According to r²SCAN+rVV10, B1 FNa has a density of 2.92 g/cm³, a formation energy with respect to competing phases of -625 meV/atom and a cohesive energy (E$_{coh}$) of 3.99 eV atom⁻¹. Measurements on it find a density of 2.78 g/cm³ (villiaumite) and a cohesive energy of 760 kJ/mol (atomization energy of the solid, per formula unit).